Task: estimate the HSE06+D3 result for C<sub>8</sub>H<sub>8</sub>O<sub>2</sub>Se<sub>2</sub> (P-1) (cell parameters taken from C<sub>8</sub>H<sub>8</sub>O<sub>2</sub>S<sub>2</sub>).
Answer: effective mass of electrons 2.08 m₀

Task: estimate the r2SCAN meta-GGA result for orthorhombic ZnGeN<sub>2</sub> (-1% axial strain in the [001] direction).
Answer: effective mass of electrons 0.20 m₀

Task: estimate the DFT-LDA result for Se3 Sn2 Sr1 (Immm).
Answer: effective mass of electrons 0.16 m₀

Q: What does vdW-DF-cx give for Hg1 Pb1 Se4 Zn2 (P3m1) (remark: doubtful)?
A: The effective mass of electrons is 0.62 m₀.

Q: What does r2SCAN+D3(BJ) give for Bi1 S3 Sb3 Te3 (Pm) (remark: doubtful: the gap is so narrow that the bands may be inverted)?
A: The effective mass of electrons is 0.22 m₀.

Task: estimate the TPSS result for Al2Ti2O7 (C2/c).
Answer: effective mass of electrons 2.61 m₀

Task: estimate the r2SCAN meta-GGA result for delafossite YCuO<sub>2</sub> (R-3m).
Answer: effective mass of electrons 0.68 m₀

Task: estimate the AK13 result for O3 Pb1 Zr1 (Amm2) (-1.5% axial strain in the [001] direction).
Answer: effective mass of electrons 0.44 m₀